First-principles data

## amorphous InGaZnO4, one H2O molecule, at one cell's lowest site, centred 2.05 Å from the nearest atom of the undisturbed glass, closest contact H to O 1.31 Å, at rest
r2SCAN+rVV10 results
remark: a learned potential made the glass; bonds of the glass change; for the intact gas, which may also react with the glass
Bader charge of the molecule: -0.06 e
longest bond length in the molecule: 1.082 Å
largest displacement of an atom of the glass: 0.58 Å
strain energy of the glass: 0.79 eV

## cadmium telluride (F-43m), interstitial Frank partial, partial with b = 1/3⟨111⟩ bounding a (111) stacking fault, ξ ∥ ⟨110⟩, lowest-energy core of those found, dipole supercell with cores 24 Å apart
r2SCAN results
remark: not checked against measurements
smallest bond angle (at the Te core): 78 degrees
largest bond angle (at the Te core): 152 degrees
lowest change in an atom's Voronoi volume from the bulk (at the Te core): -8.3 %
highest change in an atom's Voronoi volume from the bulk (at the Te core): 20.8 %

## initially bare RuAl(110), after adsorbing 16.0 O per nm², removal of one surface atom as Ru(g), 1.00 nm² cell
rev-vdW-DF2//r2SCAN+rVV10 results
remark: not checked against measurements; a rebuilt layer, which a real surface needn't reach; an upper bound; r2SCAN+rVV10's magnetism here may be an artefact
removal energy (at the easiest site found, with any ligands taken from the surface): 6.48 eV

## entrance-channel complex of the gas-phase Si(OCH3)4 + AlH3 → SiH(OCH3)3 + AlH2(CH3O) exchange reaction, singlet spin state
r2SCAN-D4//ωB97X-D3(BJ) results
remark: not checked against measurements
enthalpy at 298 K relative to the separated reactants: -97.5 kJ/mol

## the reaction SiHBr* → SiBr* + H* on Si-terminated TiSi(210) (axes b < c < a)
optB88-vdW//rev-vdW-DF2 results
remark: not checked against measurements
reaction energy (each species adsorbed separately): 0.20 eV

## free-standing (011) slab of polar orthorhombic (Pca21) Hf0.5Zr0.5O2 with 12 cation layers, P along c, Hf and Zr ordered on alternate planes, F⁻ adsorption on the positive side and F-for-O substitution on the negative side, 1 of each per 37 Å²
r2SCAN+rVV10 results
remark: not checked against measurements; the k-mesh can miss a band edge
electron affinity (from the bulk band edge, polarization's positive face): 4.12 eV
electron affinity (from the bulk band edge, polarization's negative face): 1.93 eV

## gas-phase dissociative electron attachment e⁻ + ZnCl(NEt2) → Zn(NEt2)⁻ + Cl
B2GP-PLYP-D3(BJ)//ωB97X-D3(BJ) results
remark: not checked against measurements
thermochemical threshold energy at 0 K: 3.33 eV

## amorphous In-Ga-Zn oxide (In:Ga:Zn = 3:1:2), O atom (bonded to 1 In, 1 Ga and 2 Zn; 3.90 Å from the defect) at an O vacancy holding one H (charge +1; as H on metal; the missing O was bonded to 2 In, 1 Ga and 1 Zn; nearest metals Zn at 1.8 Å, In at 2.0 Å, In at 2.1 Å, Ga at 2.8 Å and Ga at 3.5 Å)
r2SCAN results
remark: not checked against measurements; a learned potential made the glass; without the cell's charged background, about 0.2 eV higher per unit of positive charge; with the core hole its sign may differ
initial-state O 1s binding-energy shift (relative to its element's mean in the defect-free film): 0.46 eV
initial-state O 1s binding-energy shift (relative to the same atom without the defect): -0.11 eV